one Ta atom on free-standing monolayer 1H-MoS2 with O in place of one S of the upper face | rev-vdW-DF2 on r²SCAN+rVV10 geometries (remark: not checked against measurements; a trap on the path costs more to leave; from below, a trap on the path costs more to leave) | out-of-plane diffusion barrier across the sheet from the top side, from the landing site 2.24 eV | through-sheet diffusion barrier from below, starting at the landing site 1.22 eV
one Mn atom on substrate-free monolayer 1H-TaS₂ with an isolated O_S point defect in the top S sublayer | RPBE on rev-vdW-DF2 geometries (remark: not checked against measurements; assumes that the spin changes freely) | out-of-plane diffusion barrier across the sheet from the top side, from the landing site 2.91 eV | through-sheet diffusion barrier from below, starting at the landing site 3.01 eV
one Pd atom on suspended single-layer 1T-HfSe₂ with a closest-spaced pair of V_Se, one per face | HSE06+rVV10 on r²SCAN+rVV10 geometries (remark: not checked against measurements; the empty opening is metastable; leaving the opening costs more) | through-sheet diffusion barrier from where the atom lands 0.97 eV
Ir on free-standing divacancy graphene | rev-vdW-DF2 on r²SCAN+rVV10 geometries (remark: not checked against measurements; leaving the opening costs more) | through-sheet diffusion barrier from where the atom lands 0.77 eV
one Rh atom on free-standing monolayer 1H-MoSe2 with O in place of one Se of the upper face | r²SCAN+rVV10 (remark: not checked against measurements) | out-of-plane diffusion barrier across the sheet from the top side, from the landing site 1.69 eV | through-sheet diffusion barrier from below, starting at the landing site 1.88 eV
one Zr atom on free-standing pristine monolayer 1H-MoTe2 | rev-vdW-DF2 on r²SCAN+rVV10 geometries (remark: not checked against measurements; the top is a crossing of two electronic states; a trap on the path costs more to leave; assumes that the spin changes freely) | through-sheet diffusion barrier from where the atom lands 0.28 eV
single gold atom on free-standing graphene with a C monovacancy under a 4% biaxial tensile strain | rev-vdW-DF2 on r²SCAN+rVV10 geometries (remark: not checked against measurements; leaving the opening costs more) | through-sheet diffusion barrier from where the atom lands 1.35 eV
single silver atom on free-standing graphene with a C monovacancy under a 6% biaxial tensile strain | RPBE on r²SCAN+rVV10 geometries (remark: not checked against measurements; leaving the opening costs more) | through-sheet diffusion barrier from where the atom lands 1.48 eV
isolated Y atom on a suspended pristine 1T-PtS₂ monolayer | HSE06+rVV10 on r²SCAN+rVV10 geometries (remark: not checked against measurements; a trap on the path costs more to leave) | through-sheet diffusion barrier from where the atom lands 1.84 eV
one In atom on free-standing graphene with a single C vacancy whose 3 rim atoms are replaced by N | RPBE on r²SCAN+rVV10 geometries (remark: not checked against measurements) | through-sheet diffusion barrier from where the atom lands 5.22 eV
one Rh atom on free-standing monolayer h-BN with a four-atom hole (one N and its three neighbours) whose 6 rim atoms each carry one H | HSE06+rVV10 on r²SCAN+rVV10 geometries (remark: not checked against measurements) | through-sheet diffusion barrier from where the atom lands 0.54 eV | permeation barrier across the sheet, referenced to the lowest-energy site 0.59 eV
Bi on free-standing graphene with an O_4 divacancy (O substituting rim carbons) | RPBE on r²SCAN+rVV10 geometries (remark: not checked against measurements; assumes that the spin changes freely) | through-sheet diffusion barrier from where the atom lands 2.59 eV
isolated Nb atom on suspended pristine single-layer h-BN | HSE06+rVV10 on r²SCAN+rVV10 geometries (remark: not checked against measurements; assumes that the spin changes freely) | through-sheet diffusion barrier from where the atom lands 5.20 eV
isolated Pd atom on substrate-free 1H-MoS₂ single layer with two side-by-side through-thickness S divacancies | r²SCAN+rVV10 (remark: not checked against measurements) | through-sheet diffusion barrier from where the atom lands 2.58 eV
lone gold atom on a free-standing one-layer 1H-MoSe₂ membrane with one missing Se atom in the top face | rev-vdW-DF2 on r²SCAN+rVV10 geometries (remark: not checked against measurements) | out-of-plane diffusion barrier across the sheet from the top side, from the landing site 5.13 eV | through-sheet diffusion barrier from below, starting at the landing site 3.02 eV
single chromium adatom on suspended monolayer GaSe without defects | rev-vdW-DF2 on r²SCAN+rVV10 geometries (remark: not checked against measurements; a trap on the path costs more to leave) | through-sheet diffusion barrier from where the atom lands 0.52 eV
single Au adatom on free-standing monolayer h-BN containing a B monovacancy with its 3 edge atoms substituted by O | RPBE on r²SCAN+rVV10 geometries (remark: not checked against measurements) | through-sheet diffusion barrier from where the atom lands 3.43 eV
one Ru atom on a free-standing h-BN sheet, one layer thick, with a 21.8° grain boundary built from 5-7 dislocation cores with N-N bonds | HSE06+rVV10 on r²SCAN+rVV10 geometries (remark: not checked against measurements; the highest hop lies on one face, not in the crossing) | out-of-plane diffusion barrier across the sheet from the top side, from the landing site 1.35 eV | through-sheet diffusion barrier from below, starting at the landing site 2.06 eV
lone gallium atom on a free-standing one-layer 1H-WS₂ membrane with one missing S atom in the top face | HSE06+rVV10 on r²SCAN+rVV10 geometries (remark: not checked against measurements) | out-of-plane diffusion barrier across the sheet from the top side, from the landing site 5.75 eV | through-sheet diffusion barrier from below, starting at the landing site 5.16 eV
one strontium atom on an unsupported, defect-free monolayer of 1H-NbS₂ | r²SCAN+rVV10 on rev-vdW-DF2 geometries (remark: not checked against measurements; noisy, as this method makes the sheet falsely magnetic) | through-sheet diffusion barrier from where the atom lands 6.53 eV
one Li atom adsorbed on suspended graphene with an SW(55-77) defect | HSE06+rVV10 on r²SCAN+rVV10 geometries (remark: not checked against measurements) | through-sheet diffusion barrier from where the atom lands 3.40 eV
one Ti atom on free-standing pristine monolayer 1H-MoS2, at 6% biaxial tension | HSE06+rVV10 on r²SCAN+rVV10 geometries (remark: not checked against measurements; may not be converged; a trap on the path costs more to leave; the highest hop lies on one face, not in the crossing) | through-sheet diffusion barrier from where the atom lands 0.57 eV
one Au atom on substrate-free monolayer 1H-MoS₂ with an isolated O_S point defect in the top S sublayer | r²SCAN+rVV10 (remark: not checked against measurements) | out-of-plane diffusion barrier across the sheet from the top side, from the landing site 5.74 eV | through-sheet diffusion barrier from below, starting at the landing site 5.81 eV
single Sb atom on freestanding monolayer 1H-MoS₂ with a top-and-bottom S pair both substituted by O | HSE06+rVV10 on r²SCAN+rVV10 geometries (remark: not checked against measurements; the saddle is unconfirmed; assumes that the spin changes freely) | through-sheet diffusion barrier from where the atom lands 5.19 eV
Zr on free-standing divacancy graphene | rev-vdW-DF2 on r²SCAN+rVV10 geometries (remark: not checked against measurements; leaving the opening costs more) | through-sheet diffusion barrier from where the atom lands 2.35 eV
one Ca atom on free-standing pristine monolayer InSe | r²SCAN+rVV10 (remark: not checked against measurements; may not be converged; a trap on the path costs more to leave) | through-sheet diffusion barrier from where the atom lands 0.65 eV
one Fe atom on substrate-free monolayer 1H-MoTe₂ with an isolated O_Te point defect in the top Te sublayer | RPBE on r²SCAN+rVV10 geometries (remark: not checked against measurements; a trap on the path costs more to leave; from below, a trap on the path costs more to leave; assumes that the spin changes freely) | out-of-plane diffusion barrier across the sheet from the top side, from the landing site 0.41 eV | through-sheet diffusion barrier from below, starting at the landing site 0.00 eV
one Pd atom on suspended single-layer 1T-PtSe₂ with a closest-spaced pair of V_Se, one per face | r²SCAN+rVV10 (remark: not checked against measurements; leaving the opening costs more) | through-sheet diffusion barrier from where the atom lands 1.84 eV
one Nb atom on free-standing graphene with a 21.8° tilt boundary of pentagons and heptagons | HSE06+rVV10 on r²SCAN+rVV10 geometries (remark: not checked against measurements) | through-sheet diffusion barrier from where the atom lands 4.80 eV
one W atom on free-standing monolayer 1T-HfS2 with one S vacancy in the upper face | HSE06+rVV10 on r²SCAN+rVV10 geometries (remark: not checked against measurements; assumes that the spin changes freely) | out-of-plane diffusion barrier across the sheet from the top side, from the landing site 2.22 eV | through-sheet diffusion barrier from below, starting at the landing site 2.40 eV
isolated Co atom on a suspended pristine 1T-HfSe₂ monolayer | rev-vdW-DF2 on r²SCAN+rVV10 geometries (remark: not checked against measurements; assumes that the spin changes freely) | through-sheet diffusion barrier from where the atom lands 1.25 eV | permeation barrier across the sheet, referenced to the lowest-energy site 1.63 eV
one Sc atom on free-standing pristine monolayer 1H-WS2 | RPBE on r²SCAN+rVV10 geometries (remark: not checked against measurements; assumes that the spin changes freely) | through-sheet diffusion barrier from where the atom lands 4.36 eV